DFT results

## VRuIr (Cmcm)
r²SCAN results
formation energy: -0.32 eV per atom

## Ce2UTaN4 (P2/m)
r²SCAN results
formation energy: -1.57 eV per atom

## CuMgO2 (Cmmm)
r²SCAN+U results
formation energy: -1.77 eV per atom

## Co2P (Pm)
r²SCAN results
formation energy: -0.40 eV per atom
experiment: Co2P (Pnma): formation enthalpy -45 kcal/mol, or -0.65 eV/atom (298 K)

## MgPd6Au (P4/mmm)
r²SCAN results
formation energy: -0.27 eV per atom

## Nb5Mo4Zn (P4/mmm)
r²SCAN results
formation energy: -0.11 eV per atom

## MgCu5Zn2 (P4/mmm)
r²SCAN results
formation energy: -0.06 eV per atom

## LaAgSn (P63mc)
r²SCAN results
formation energy: -0.72 eV per atom